## monoclinic ordered CdSe0.75Te0.25 (Pm), neutral tellurium on the cadmium site (site 3 of 4), supercell of 32 atoms
DFT (PBEsol) results
remark: doubtful: the moment doesn't fit the electron count, so bands are partly filled on this k-mesh
total spin moment m_s of the cell: 1.39 Bohr magnetons
maximum local spin moment: 0.385 Bohr magnetons

## Sc4InN5 (R-3m), neutral Sc vacancy (site 1 of 2), 30-atom cell
DFT (PBEsol) results
total spin moment m_s of the cell: 0.948 Bohr magnetons
maximum local spin moment: 0.083 Bohr magnetons

## monoclinic Cu2ZnSiS4 (Pc), bismuth replacing silicon, 1/4 substitution
DFT (r2SCAN) results
total spin moment m_s of the cell: 1 Bohr magnetons
maximum local spin moment: 0.120 Bohr magnetons

## rhombohedral RbAgF2 (R-3m), neutral rubidium vacancy, supercell of 28 atoms
DFT (PBEsol) results
total spin moment m_s of the cell: 1 Bohr magnetons
maximum local spin moment: 0.093 Bohr magnetons

## benitoite-type BaSi4O9, boron replacing silicon (6-fold site), 1/8 substitution
WC results
total spin moment m_s of the cell: 1 Bohr magnetons
maximum local spin moment: 0.582 Bohr magnetons

## orthorhombic SrYCuSe3 (Cmcm), manganese replacing copper, 1/6 substitution
DFT (PBEsol) results
remark: doubtful: the moment doesn't fit the electron count, so bands are partly filled on this k-mesh
total spin moment m_s of the cell: 4.215 Bohr magnetons
maximum local spin moment: 3.576 Bohr magnetons

## monoclinic Ga4Al3N7 (Cm), neutral gallium vacancy (site 4 of 4), supercell of 28 atoms
DFT (PBEsol) results
total spin moment m_s of the cell: 3 Bohr magnetons
maximum local spin moment: 0.507 Bohr magnetons

## tetragonal CdFe2O4 (I41/amd), neutral oxygen vacancy, supercell of 28 atoms
DFT (r2SCAN) results
total spin moment m_s of the cell: 0.000 Bohr magnetons
maximum local spin moment: 4.031 Bohr magnetons

## monoclinic LiCoPO4 (C2/c), neutral oxygen vacancy (3-fold site), supercell of 42 atoms
r2SCAN+rVV10 results
total spin moment m_s of the cell: 18 Bohr magnetons
maximum local spin moment: 2.652 Bohr magnetons

## monoclinic ordered Ga0.25Al0.75As0.625Sb0.375 (Cm), neutral arsenic vacancy (site 3 of 5), supercell of 32 atoms
DFT (PBEsol) results
remark: doubtful
total spin moment m_s of the cell: 0.100 Bohr magnetons
maximum local spin moment: 0.015 Bohr magnetons

## rhombohedral ordered Cd0.25Zn0.75Se (R3m), neutral zinc vacancy (site 1 of 3), supercell of 32 atoms
DFT (r2SCAN) results
remark: doubtful: the moment doesn't fit the electron count, so bands are partly filled on this k-mesh
total spin moment m_s of the cell: 1.535 Bohr magnetons
maximum local spin moment: 0.195 Bohr magnetons

## La5YO9 (P31m), Sr substituting for La (7-fold site), 1 in 10
DFT (LDA) results
total spin moment m_s of the cell: 0.918 Bohr magnetons
maximum local spin moment: 0.078 Bohr magnetons

## orthorhombic ordered GaP0.5As0.25Sb0.25 (P2221), germanium replacing phosphorus (site 1 of 2), 1/8 substitution
MS0 results
remark: doubtful
total spin moment m_s of the cell: 0.222 Bohr magnetons
maximum local spin moment: 0.052 Bohr magnetons

## orthorhombic La3BiO7 (Cmcm), calcium replacing lanthanum (7-fold site), 1/12 substitution
r2SCAN+D3(BJ) results
total spin moment m_s of the cell: 1 Bohr magnetons
maximum local spin moment: 0.725 Bohr magnetons

## rhombohedral BaMg2As2O8 (R-3), molybdenum replacing arsenic, 1/8 substitution
DFT (r2SCAN) results
total spin moment m_s of the cell: 1 Bohr magnetons

## rhombohedral In3Al3PAs5 (R3), neutral indium vacancy, supercell of 24 atoms
r2SCAN+D3(BJ) results
remark: doubtful
total spin moment m_s of the cell: 1 Bohr magnetons

## gamma-Ba4Ta2O9 (P63/m), hafnium replacing tantalum, 1/4 substitution
DFT (PBEsol) results
total spin moment m_s of the cell: 1 Bohr magnetons
maximum local spin moment: 0.143 Bohr magnetons

## monoclinic ordered In0.4Al0.6P0.4As0.6 (C2), neutral phosphorus interstitial, supercell of 30 atoms
GAM results
total spin moment m_s of the cell: 1 Bohr magnetons
maximum local spin moment: 0.264 Bohr magnetons

## tetragonal Ba2AuInO4 (P4/mmm), mercury replacing gold, 1/4 substitution
mBJ results
total spin moment m_s of the cell: 1 Bohr magnetons
maximum local spin moment: 0.238 Bohr magnetons

## rhombohedral Ni2PbPtO6 (R3), niobium replacing lead, 1/4 substitution
HISS results
total spin moment m_s of the cell: 0.024 Bohr magnetons
maximum local spin moment: 1.735 Bohr magnetons

## trigonal ordered In0.875Ga0.125Se0.75S0.25 (P3m1), cadmium replacing indium (site 2 of 7), 1/21 substitution
DD-r2SCANH results
remark: doubtful
total spin moment m_s of the cell: 1 Bohr magnetons

## orthorhombic ordered Cd0.75Zn0.25O (Pmn21), gold replacing cadmium (site 1 of 2), 1/12 substitution
r2SCAN+D4 results
total spin moment m_s of the cell: 1 Bohr magnetons
maximum local spin moment: 0.300 Bohr magnetons

## wurtzite MgTe (P63mc), titanium replacing magnesium, 1/24 substitution
DFT (PBEsol) results
total spin moment m_s of the cell: 2 Bohr magnetons
maximum local spin moment: 1.594 Bohr magnetons

## rhombohedral Ni2InTaO6 (R3), nitrogen replacing oxygen (site 1 of 2), 1/24 substitution
DFT (PBEsol) results
total spin moment m_s of the cell: 1 Bohr magnetons
maximum local spin moment: 1.407 Bohr magnetons